Calculated properties

formula; system; theory; remark; result
reaction Mo(PhEt)2* → Mo(PhEt)* + PhEt* on Mo(110) precovered with 1.1 PhEt per nm²; 1.75 nm² cell, PhEt: ethylbenzene; harmonic transition-state theory on rev-vdW-DF2; "this method missed its lab check on clean surfaces' barriers; only an estimate, as no saddle converged; may be too fast, as any rise to the separated fragments isn't counted"; "log10 of the forward rate coefficient in s⁻¹ at 200 °C 1.3; log10 of the forward rate coefficient in s⁻¹ at 300 °C 3.1; log10 of the forward rate coefficient in s⁻¹ at 400 °C 4.4"
Hf(NH3)F3* dissociation to Hf(NH2)F3* + H* on the HfN(100) surface exposing both Hf and N; -; harmonic transition-state theory on r2SCAN+rVV10//rev-vdW-DF2; "the same calculation in rev-vdW-DF2 missed its lab check on barriers; the barrier may be too low, as DFT didn't follow the whole path"; "log10 of the forward rate coefficient in s⁻¹ at 200 °C 12.8; log10 of the forward rate coefficient in s⁻¹ at 300 °C 12.7; log10 of the forward rate coefficient in s⁻¹ at 400 °C 12.6; log10 of the reverse rate constant in s⁻¹ at 300 °C, per site at unit coverages -2.7"
reaction Rh(C2H4)2(acac)* → Rh(C2H4)(acac)* + C2H4* on Rh(111) precovered with 7.6 CO per nm²; 1.57 nm² cell, acac: acetylacetonate; harmonic transition-state theory on rev-vdW-DF2; "this method missed its lab check on clean surfaces' barriers; the barrier may be far too high, as the path may not begin at the reactant's lowest pose; a lower path may have been missed; no saddle was found on the path; may be too fast, as any rise to the separated fragments isn't counted"; "log10 of the forward rate coefficient in s⁻¹ at 200 °C 7.6; log10 of the forward rate coefficient in s⁻¹ at 300 °C 9.1; log10 of the forward rate coefficient in s⁻¹ at 400 °C 10.2"
reaction CoCp(CO)2* → CoCp(CO)* + CO* on Si-terminated CoSi2(111) precovered with 6.1 Co per nm²; in-plane cell area 1.49 nm²; harmonic transition-state theory on rev-vdW-DF2; "this method missed its lab check on clean surfaces' barriers; an adsorbed state may be short-lived; it may split as it lands; may be too fast, as any rise to the separated fragments isn't counted"; "log10 of the forward rate coefficient in s⁻¹ at 200 °C 10.9; log10 of the forward rate coefficient in s⁻¹ at 300 °C 11.3; log10 of the forward rate coefficient in s⁻¹ at 400 °C 11.6"